DFT results

A surface Hf atom (bonded to 6 O, and to O of the adsorbate; 1.7 Å below the adsorbate-free surface's top heavy atom) beside the adsorbed product of the step O-H* + O-Hf(OtBu)3* → (O)2Hf(OtBu)2* + tBuOH (earlier: Hf(OtBu)4 binds at O-H and loses OtBu as tBuOH) on hydroxyl-covered monoclinic HfO2(-111) with OH densities of 2.3 nm⁻² (terminal) and 2.3 nm⁻² (bridging) (at a coverage of 0.76/nm²) was studied in HSE06 ΔSCF on r2SCAN+rVV10 geometries (remark: its lab check passed, but had no case like this; the product may have lower forms; less sure for a transition metal in a compound), where its XPS chemical shift of Hf 4f7/2 from the substrate component equals 0.31 eV.